Calculated properties

Calculations on cubic HfAuCoZn in F-43m, #216 with PET-OMat-S (machine-learned potential) (remark: not the ground state) yield a B_0 of 142 GPa.
With HSE06, we obtain for trigonal LiNi2Au9 in P-3m1, #164 (remark: without LO-TO splitting) a highest Γ-point phonon frequency of 298 1/cm.
Calculations on cubic LiZrIrSi in F-43m, #216 with PBEsol yield a V/N of 14.6 Å³/atom.
Calculations on tetragonal Y2LuCrO in P4/mmm, #123 (at 15 gigapascals) with PBEsol+DMFT yield a largest lasting magnetic moment of any d shell in the paramagnetic regime of 4.108 μ_B and a max. instantaneous d moment of 4.247 μ_B.
Calculations on AlLa in Pm-3m with BEEF-vdW yield a V/N of 27.6 Å³/atom.
With r2SCAN, we obtain for tetragonal InGaAl2P4 in P-42m, #111 (under uniaxial strain of +2.4% in the [001] direction, other dimensions fixed) (remark: without LO-TO splitting) a highest Γ-point phonon frequency of 410 1/cm.
With HSE06, we obtain for tetragonal ZrCu5P in P4/mmm, #123 (lattice fixed to that of ZrIr5P) a theoretical band gap of 0.00 eV.
With PET-OMat-S (machine-learned potential), we obtain for orthorhombic Ta2PtPd in Cmmm, #65 ((001) in-plane biaxial strain of +1%) an E_strain of 5.076 meV/atom and an average in-plane normal stress (+ tensile, − compressive) of 4.868 GPa.